Simulation summary

Q: What does RPBE give for diffusion of the pair of substitutional Cu and a vacancy on Si sites along the (211) twin boundary in C11b MoSi2 (remark: not checked against measurements)?
A: The defect segregation energy, E$_{seg}$, from the MoSi$_2$ bulk to the boundary (negative for attraction) is -1.62 eV.

Task: estimate the GGA-PBEsol result for diffusion of the pair of substitutional Sb and a vacancy on Si sites along the coincidence interface of tetragonal MoSi2(110) with Si-terminated 3C-SiC(111) (commensurate 4:9 interface supercell, rotated 0.1°, SiC strained -2%/-2.3%) (remark: the same calculation in r2SCAN missed its lab check; an idealized interface).
Answer: defect segregation energy, E$_{seg}$, from the MoSi$_2$ bulk to the boundary (negative for attraction) -1.03 eV

Task: estimate the RPBE result for diffusion of the pair of substitutional C and a vacancy on Si sites along the coincidence interface of tetragonal MoSi2(110) with Ta-terminated WC-type TaN(0001) (commensurate 4:9 interface supercell, rotated 0.1°, TaN strained 2.8%/2.5%) (remark: the same calculation in r2SCAN missed its lab check; an idealized interface; may be too low, as the bulk's cell is small).
Answer: defect segregation energy, E$_{seg}$, from the MoSi$_2$ bulk to the boundary (negative for attraction) -3.08 eV

Q: What does r²SCAN give for diffusion of the pair of substitutional Cu and a vacancy on Si sites along the coincidence interface of tetragonal MoSi2(110) with Ti-terminated TiN(111) (matched at 4:9 surface cells, rotated by 0.1°, TiN strained by 0.9% and 0.6%) (remark: this method missed its lab check; an idealized interface)?
A: The defect segregation energy, E$_{seg}$, from the MoSi$_2$ bulk to the boundary (negative for attraction) is -1.23 eV.